First-principles data

Crystal	Space group	System	Theory	Energy relative to the unstrained cell [meV/atom]	Mean in-plane stress, positive in tension [GPa]
NaMnO2	P2/c, #13	-1.6% biaxial strain in the (010) plane	SevenNet-l3i5+D3(BJ) (machine-learned potential)	4.030	-3.710